non-crystalline InGaZnO4 formed by cooling at 3 kelvin per picosecond, Zn atom (bonded to 4 O; 3.43 Å from the defect) at an O vacancy holding two H (charge 0; as two H on metals; the missing O was bonded to 3 In and 1 Zn; nearest metals Zn at 1.9 Å, In at 2.2 Å, In at 2.2 Å, In at 2.3 Å and Ga at 3.1 Å); LAK on r²SCAN geometries (remark: such values missed their lab check; a learned potential made the glass); QCC C_Q for Zn-67 42.1 MHz